1. SnGe6Si (Cm), neutral Sn vacancy (next to 2 Ge and 2 Si), 32-atom cell: GFN1-xTB (tight binding) density of states N(E) averaged over approximately E_F ± 0.4 eV 0.250 states/eV per atom